Computed values

trigonal MgTiPt (space group P-3m1)
functional: DFT (r2SCAN)
imaginary part of the interband dielectric function at 0.5 eV: 74
imaginary part of the interband dielectric function at 0.75 eV: 48
imaginary part of the interband dielectric function at 1 eV: 35
imaginary part of the interband dielectric function at 1.25 eV: 30
imaginary part of the interband dielectric function at 1.5 eV: 26
imaginary part of the interband dielectric function at 2 eV: 23

Rb2NpSe3 (space group C2/m)
functional: r2SCAN+rVV10
elastic tensor component C<sub>44</sub>: 18.0 GPa
elastic tensor component C<sub>55</sub>: 18.0 GPa
elastic tensor component C<sub>66</sub>: 19.8 GPa
elastic tensor component C<sub>15</sub>: -6.3 GPa
elastic tensor component C<sub>25</sub>: 8.7 GPa
elastic tensor component C<sub>35</sub>: 1.8 GPa

rhombohedral Mn<sub>2</sub>Co<sub>4</sub>GaSi (space group R-3m)
functional: DFT (r2SCAN)
g(E<sub>F</sub>): 0.40 per eV per atom

monoclinic GdPd<sub>3</sub>As<sub>2</sub> (space group C2/m)
functional: DFT (r2SCAN)
elastic tensor component C<sub>44</sub>: 51.2 GPa
elastic tensor component C<sub>55</sub>: 40.7 GPa
elastic tensor component C<sub>66</sub>: 37.9 GPa
elastic tensor component C<sub>15</sub>: 5.2 GPa
elastic tensor component C<sub>25</sub>: 6.5 GPa
elastic tensor component C<sub>35</sub>: -6.7 GPa